Within r²SCAN+rVV10, monoclinic NbSb2 (20-1) on top of trigonal CaMg2N2 (0001) (remark: this method failed a lab check: work of separation) is found to have an interfacial work of separation of 0.71 J/m².
Within r²SCAN+rVV10, tetragonal Mo2N (101) on top of trigonal MgBr2 (0001) (remark: this method failed a lab check: work of separation) is found to have an interfacial work of separation of 0.39 J/m².